First-principles data

compound	space group	system	functional	density of states within about 0.4 eV of the Fermi energy [states/eV per atom]
monoclinic Zn5YMg7	C2, monoclinic	Cd_Zn (12-fold site), 1 out of 10	HSE06	0.273